First-principles data

We ran HSE06 on B replacing Al (BAl) in YAG (yttrium aluminum garnet) in Ia-3d (24d site, 4-fold O coordination, mean distance 1.77 Å) (remark: a charge may not be stable) and found that its 0–0 transition energy for electron capture starting from charge state +1 is 5.29 eV, its lattice relaxation energy for electron capture by the +1 charge state is 1.84 eV, its average vibrational quantum for electron capture by a centre of charge +1 is 78 meV, its lower bound on the Huang–Rhys factor S for electron capture in charge state +1 is 23.5, its classical ΔE_b for nonradiative electron capture at charge +1 is 1.62 eV and its emission peak energy for radiative electron capture in charge state +1 is 3.45 eV.

When P replacing Mo (PMo) in 3R-molybdenum(IV) sulfide in R3m is calculated with r²SCAN+rVV10 with HSE06 band edges (remark: this method missed its lab check on levels), the 0–0 transition energy for electron capture starting from charge state 0 is 1.07 eV, the lattice relaxation energy for electron capture by the 0 charge state is 0.07 eV and the full width at half maximum of the emission band at 300 K for electron capture at charge 0 is 0.14 eV.

We ran r²SCAN with HSE06 band edges on W replacing Hf (WHf) in hafnium zirconate (HfZrO4) in P-1 (chemically ordered alloy) and found that its zero-phonon line for hole capture in charge state +1 is 2.89 eV, its relaxation energy for hole capture in charge state +1 is 0.79 eV, its average phonon energy for hole capture in charge state +1 is 79 meV, its HR factor S, lower limit (h⁺ capture, charge state +1) is 10.1, its classical hole capture barrier from the configuration coordinate diagram (initial charge +1) is 1.39 eV and its emission bandwidth at 300 K for hole capture by a center of charge +1 is 0.62 eV.

We ran HSE06 on Cr on Ge's site in α-quartz GeO2 in P3121 (remark: this method missed its lab check on levels) and found that its 0–0 transition energy for electron capture starting from charge state +1 is 3.74 eV, its lattice relaxation energy for electron capture by the +1 charge state is 1.07 eV, its average vibrational quantum for electron capture by a centre of charge +1 is 108 meV, its lower bound on the Huang–Rhys factor S for electron capture in charge state +1 is 9.9, its classical ΔE_b for nonradiative electron capture at charge +1 is 1.66 eV and its emission peak energy for radiative electron capture in charge state +1 is 2.67 eV.

When Bi replacing Ga (BiGa) in gallium(III) arsenide (GaAs) is calculated with DD-RSH-CAM, the zero-phonon line for hole capture in charge state 0 is 0.83 eV.

When an As interstitial defect (As_{i}) in gallium(III) phosphide (GaP) is calculated with r²SCAN with HSE06 band edges (remark: a lower state may be missing), the zero-phonon line for hole capture in charge state -1 is 1.35 eV, the relaxation energy for hole capture in charge state -1 is 0.26 eV, the average phonon energy for hole capture in charge state -1 is 27 meV, the HR factor S, lower limit (h⁺ capture, charge state -1) is 9.9, the classical hole capture barrier from the configuration coordinate diagram (initial charge -1) is 1.12 eV and the emission bandwidth at 300 K for hole capture by a center of charge -1 is 0.29 eV.

When Ru on Y's site in rhombohedral YOF in R-3m is calculated with DD-RSH-CAM, the zero-phonon line for hole capture in charge state -1 is 4.73 eV, the relaxation energy for hole capture in charge state -1 is 1.31 eV, the average phonon energy for hole capture in charge state -1 is 66 meV, the HR factor S, lower limit (h⁺ capture, charge state -1) is 19.7, the classical hole capture barrier from the configuration coordinate diagram (initial charge -1) is 2.24 eV and the peak photon energy emitted if hole capture by the -1 charge state is radiative is 3.42 eV.

When N replacing O (NO) in rutile titania in P42/mnm is calculated with r²SCAN with HSE06 band edges (remark: this method missed its lab check on levels), the 0–0 transition energy for electron capture starting from charge state 0 is 2.13 eV, the lattice relaxation energy for electron capture by the 0 charge state is 1.07 eV, the average vibrational quantum for electron capture by a centre of charge 0 is 61 meV, the lower bound on the Huang–Rhys factor S for electron capture in charge state 0 is 17.7, the classical ΔE_b for nonradiative electron capture at charge 0 is 0.26 eV and the full width at half maximum of the emission band at 300 K for electron capture at charge 0 is 0.66 eV.